Hf2PdSi2 (Immm, No. 71) was studied in SevenNet-l3i5 (machine-learned potential), where its min. optical phonon freq. at Γ (imag. as negative) equals 91.16 1/cm.